First-principles data

At the r2SCAN+rVV10 level, the (40-1) face of aluminium antimonide (AlSb) (Cm) shows a surface energy of 0.68 J/m². At the r2SCAN+rVV10 level, the (0001) face of (As2)(S6)2(As4O6)2 (R-3m) shows a surface energy of 0.02 J/m². According to r2SCAN, the (110) face of ZnGaGeN3 (C222_1) has a surface energy of 2.25 J/m². At the r2SCAN level, the (013) face of ReRuOsB6 (Ama2) shows a surface energy of 2.83 J/m². At the r2SCAN level, the (110) face of CoNiBe2 (P4/mmm) (NSP calculation) shows a surface energy of 2.96 J/m². According to r2SCAN, the (101) surface of HfV4O12 (Pbcn) (remark: perhaps lowered by a distortion) has a surface energy of 0.50 J/m². According to PBEsol, the (001) surface of Co3P (P4/nmm) has a surface energy of 2.25 J/m². At the r2SCAN+rVV10 level, the (101) face of BiNb3SbTe5 (Fmm2) (remark: may be polar) shows a surface energy of 1.08 J/m². At the r2SCAN level, the (103) face of MgBeS2 (I-42d) shows a surface energy of 0.75 J/m². According to r2SCAN, the (211) face of ordered PbZr0.5Ti0.5O3 (I4mm) (remark: perhaps lowered by a distortion) has a surface energy of 0.96 J/m². According to r2SCAN, the (10-13) face of Sc2BeBSe (P-6m2) has a surface energy of 1.40 J/m². At the r2SCAN level, the (021) face of TlBaCu4Se4 (Cmmm) shows a surface energy of 0.41 J/m². According to r2SCAN+rVV10, the (12-1) face of ordered Cd0.375Zn0.625Br2 (C2) has a surface energy of 0.24 J/m². At the r2SCAN+rVV10 level, the (110) surface of CdTe2 (Pa-3) shows a surface energy of 0.47 J/m². At the r2SCAN level, the (010) face of Be7SiN6 (Pmm2) shows a surface energy of 1.39 J/m². At the r2SCAN+U level, the (112) face of BaLu2MnO5 (Pnma) shows a surface energy of 1.14 J/m². According to r2SCAN, the (001) face of BeIn2SnAs2P2 (Fmm2) has a surface energy of 0.83 J/m². According to r2SCAN, the (11-20) face of LiCu2Sn (P6_3/mmc) has a surface energy of 0.93 J/m². At the r2SCAN+rVV10 level, the (20-23) face of HfTaAs2 (P-6m2) shows a surface energy of 1.89 J/m². At the r2SCAN level, the (111) face of ordered CaTa0.5Nb0.5N2 (P2/m) shows a surface energy of 0.98 J/m². According to r2SCAN, the (11-20) face of VMo2 (P-3m1) has a surface energy of 3.05 J/m². At the r2SCAN+rVV10 level, the (11-20) face of RhIrSe3 (R3c) shows a surface energy of 1.23 J/m². According to r2SCAN+rVV10, the (221) face of Nb3Ag (Pm-3n) has a surface energy of 2.47 J/m². According to r2SCAN, the (111) surface of Ca2SnO4 (Pbam) has a surface energy of 1.13 J/m².